DFT results

1. CsBaCrF$_{6}$ in P6$_{3}$mc, gap: own, wavelength: 589, thickness: 500: r²SCAN+U with independent particles and r²SCAN+U's gap, at 589 nm real part of the complex refractive index at 589 nm 1.63, birefringence at 589 nm 0.012
2. La$_{3}$BiS$_{6}$ in P2$_{1}$/m, gap: HSE06, wavelength: 589, thickness: 500: r²SCAN+rVV10 with independent particles and HSE06's gap, at 589 nm real part of the complex refractive index at 589 nm 3.20, birefringence at 589 nm 0.079
3. ZnBeS$_{2}$ in I$\bar{4}$2d, gap: HSE06, wavelength: 589, thickness: 500: r²SCAN with independent particles and HSE06's gap, at 589 nm real part of the complex refractive index at 589 nm 2.34, birefringence at 589 nm 0.031
4. Rb$_{2}$PtI$_{2}$Br$_{4}$ in I4/mmm, gap: HSE06, wavelength: 589, thickness: 500: r²SCAN+rVV10 with independent particles and HSE06's gap, at 589 nm real part of the complex refractive index at 589 nm 2.68, birefringence at 589 nm 0.520
5. LiGaSe$_{2}$ in I$\bar{4}$2d, gap: HSE06, wavelength: 589, thickness: 500: r²SCAN with independent particles and HSE06's gap, at 589 nm real part of the complex refractive index at 589 nm 2.48, birefringence at 589 nm 0.030
6. AlSn2PO6 in P-31c, gap: HSE06, wavelength: 589, thickness: 500: r²SCAN+rVV10 with independent particles and HSE06's gap, at 589 nm real part of the complex refractive index at 589 nm 2.17, birefringence at 589 nm 0.122
7. LiYP2Se6 in R3, gap: HSE06, wavelength: 589, thickness: 500: r²SCAN+D4 with independent particles and HSE06's gap, at 589 nm real part of the complex refractive index at 589 nm 2.69, birefringence at 589 nm 0.354
8. GeSeS in Pmm2, gap: HSE06, wavelength: 589, thickness: 500: r²SCAN+rVV10 with independent particles and HSE06's gap, at 589 nm real part of the complex refractive index at 589 nm 2.69, birefringence at 589 nm 0.417